DFT results

Calculations on K2MnF6 [Fm-3m] with r2SCAN+U (remark: the magnetic order is undecided) yield a net moment of 0.0 μB/atom.
Calculations on Ba3Mn2Ni4As6 (barium manganese nickel arsenide) [I4/mmm] (double counting: fixed, kelvin: 600) with PBEsol+DMFT at 600 K with a fixed double counting yield a magnetic ions' share of the states at the poorer edge of the gap by DMFT, taken as 0 if there is no gap or a wide band sets it of 0.0 %.